First-principles data

| compound | symmetry | system | theory | remark | surface energy [J/m2] |
|---|---|---|---|---|---|
| V4WIr5 | P4/mmm | (110) facet, 7.7 Å thick | HISS | doubtful: it includes the strain energy of another functional's geometry | 3.6 |
| YSc2Al | P4mm | (110) facet, 11.7 Å thick | HSEsol | doubtful: it includes the strain energy of another functional's geometry | 1.2 |
| Ni2CuAl4 | R3m | (11-20) facet, 6.9 Å thick | PET-OMat-S (machine-learned potential) | - | 1.3 |
| LiScIrSb | F-43m | (110) facet, 4.5 Å thick | vdW-DF-C09 | doubtful: it includes the strain energy of another functional's geometry | 1.6 |
| La3CoAl3Si2 | P-62m | (10-10) facet, 18.4 Å thick | PET-OMat-S (machine-learned potential) | - | 0.9 |
| Y3Ni2AuIn3 | P-62m | (10-10) facet, 19.5 Å thick | hybrid DFT (HSE06) | doubtful: it includes the strain energy of another functional's geometry | 1.4 |
| Ti4C3O | R-3m | (11-20) facet, 7.6 Å thick | DFT (LDA) | doubtful: it includes the strain energy of another functional's geometry | 3.4 |
| Zr4CoPd | P4/mcc | (101) facet, 8.3 Å thick | DFT-PBEsol | - | 1.9 |
| AgCu6 | Immm | (010) surface, 3.5 Å film | vdW-DF-cx | doubtful: it includes the strain energy of another functional's geometry | 2.1 |
| Cs2IrClBr5 | I4mm | (100) surface, 14.7 Å film | DFT-PBEsol | - | 0.1 |
| MoFeRhNi | I-4m2 | (100) facet, 9.1 Å thick | SCAN+rVV10 | doubtful: it includes the strain energy of another functional's geometry | 3.1 |
| CaZn4Al2 | I4/mmm | (101) facet, 12.3 Å thick | optB86b-vdW | doubtful: it includes the strain energy of another functional's geometry | 0.9 |